Computed values

monoclinic Ge$_{3}$Si$_{3}$N$_{8}$ (Pm) by DFT-PBE -> shortest distance from Si to its first shell of neighbours 1.743 Å, longest distance from Si to its first shell of neighbours 1.793 Å
orthorhombic Mg$_{2}$CdZn$_{2}$O$_{5}$ (magnesium cadmium zinc oxide) (Imm2) by MACE-MPA-0 (machine-learned potential) -> bulk modulus 110 GPa
SiC (P63/mmc) by DFT (LDA) -> density of states within about 0.2 eV of the Fermi level 0.113 states/eV per atom, energy relative to the P63mc structure 732.0 meV/atom
Ga2AlP3 (P3m1) by GW (G0W0@PBE) -> calculated band gap 2.2 eV
cubic Cu (Im$\bar{3}$m) by rSCAN -> calculated band gap 0.0 eV [experiment: Cu (phase not stated): band gap = 0 eV (a metal, no gap)]
hexagonal PbSi$_{4}$C$_{7}$ (P$\bar{6}$), -0.75% uniaxial strain along [1-100] by PBE+D3(BJ) (remark: doubtful: the gap is so narrow that the bands may be inverted) -> electron effective mass 0.05 m_e
monoclinic Sr$_{2}$Mn$_{6}$O$_{13}$ (strontium manganese oxide) (C2/m) by PBE+U -> lattice constant a 14.73 Å, lattice constant b 3.955 Å, lattice constant c 8.902 Å, β of the conventional cell 98.40 °
hexagonal MnS (manganese sulfide) (P6$_{3}$/mmc) by PET-OMat-S (machine-learned potential) -> shear modulus (Hill average) 31.28 GPa, Young's modulus (Hill average) 75.48 GPa, Poisson's ratio (Hill average) 0.206, longitudinal speed of sound in a polycrystal 4.204 km/s, transverse speed of sound in a polycrystal 2.557 km/s, elastic Debye temperature 340.3 K [experiment: MnS (NaCl type, Fm-3m): Debye temperature = 420 K (from elastic constants)]
tetragonal Ba$_{2}$GeO$_{4}$ (I4/mmm) by DFT-PBE -> density 6.284 g/cm³, mean distance to the nearest neighbour 2.184 Å, lattice constant a 4.064 Å, mean distance from the Ge site to its 6 nearest neighbours 1.987 Å [experiment: Ba2GeO4 (orthorhombic, Pnma): density = 5.71 g/cm³]
Ca2Fe3Ge2 (Pmma) by DFT-PBE -> formation energy -0.2 eV/atom
In$_{6}$TeS$_{5}$, freestanding sheet, -1.5% uniaxial strain along a shortest lattice vector by DFT-PBEsol -> energy relative to the unstrained cell 1.572 meV/atom, uniaxial stress, positive in tension -0.823 N/m
hexagonal RbC$_{8}$ (rubidium carbide) (P6/mmm) by DFT (LDA) -> density of states within about 0.2 eV of the Fermi level 0.240 states/eV per atom